{"compound": "Mg segregated to a substitutional site at the Σ5 (210)[001] STGB in fcc Cu", "system": "one Mg atom per 0.14 nm² of boundary, pulled along its normal at 0 K with the lateral lattice held, 30-site bicrystal 3.6 Å across at its narrowest with boundaries 12 Å apart", "method": "RPBE", "remark": "not checked against measurements", "theoretical tensile strength change compared with the solute-free boundary [%]": -26.8}